Computed values

When cubic BN (F-43m) with Be on 6.25% of the B sites (5.3×10²¹ cm⁻³) (periodic array of neutral dopants, at the undoped r2SCAN lattice, no spin-orbit coupling) is calculated with HSE06 on r2SCAN geometries (remark: not checked against measurements), the Fermi level below the valence band edge (undoped host with as many holes in jellium) is 0.564 eV.
When γ-InSe (R3m) with 2 at.% of the Se sublattice occupied by P (3.4×10^20 cm^-3) (no SOC, bulk layered, periodic neutral dopants at the undoped r2SCAN+rVV10 lattice constants, 3m site beside 3 In, lower half of the layer in z) is calculated with r2SCAN on r2SCAN+rVV10 geometries (remark: not checked against measurements; another form is close in energy, and other methods may prefer it), the Fermi level below the valence band edge (undoped host with as many holes in rigid bands) is 0.239 eV and the density of states at the Fermi level (undoped host with as many holes in rigid bands) is 2.4e+21 per eV per cm³.
We ran TASK on r2SCAN+rVV10 geometries on 2H-MoTe2 (P63/mmc) with Nb on 2% of the Mo sites (2.6×10²⁰ cm⁻³) (bulk layered crystal, periodic array of neutral dopants, at the undoped r2SCAN+rVV10 lattice, no spin-orbit coupling) (remark: not checked against measurements; the sampled k-points may miss some valleys) and found that its Fermi level below the valence band edge is 0.077 eV and its Fermi level below the conduction band edge is 1.142 eV.
When AlP (space group F-43m) doped with Be to 1.5×10²¹ cm⁻³ (6.25% substitution of Al) (periodic charge-neutral doping, pristine r2SCAN lattice constants, SOC not included) is calculated with LAK on r2SCAN geometries (remark: not checked against measurements), the Fermi level below the valence band edge is 0.198 eV and the Fermi level below the conduction band edge is 2.578 eV.